Calculated properties

1. reduced-density amorphous InGaZnO4 (ρ = 5.53 g cm⁻³), O atom (neighbours Ga at 1.81 Å (which has 4 O), Zn at 1.88 Å (4 O), Zn at 1.95 Å (4 O)), defect-free, quenched sample 6, 1 eV broadening, energy scale calibrated to ZnO's measured peak: r2SCAN with half a core hole (remark: such values missed their lab check; a learned potential made the glass) leading-edge position of the O K-edge XAS at σ_abs = 0.25 Mb 532.31 eV, centre of gravity of the oxygen K-edge X-ray absorption spectrum over 528–548 eV 539.02 eV, X-ray energy at which the O K-edge absorption has its only peak 536.5 eV
2. amorphous multicomponent oxide with In, Ga and Zn cations in a mole ratio of 3:2:1, O atom (neighbours In at 2.09 Å (which has 5 O), In at 2.09 Å (5 O), Zn at 2.17 Å (5 O), In at 2.39 Å (7 O)), defect-free, quenched sample 6, 1 eV broadening, energy scale calibrated to ZnO's measured peak: LAK with a full core hole on r2SCAN geometries (remark: such values missed their lab check; a learned potential made the glass) leading-edge position of the O K-edge XAS at σ_abs = 0.25 Mb 531.39 eV, centre of gravity of the oxygen K-edge X-ray absorption spectrum over 528–548 eV 538.46 eV, oxygen K-edge absorption peak energy (1st of 5 peaks) 533.0 eV, O K-edge absorption peak energy (2nd of 5 peaks) 535.7 eV, hν at O K-edge XAS peak 3 of 5 540.1 eV, photon energy of the 4th of 5 absorption maxima at the oxygen K edge 542.1 eV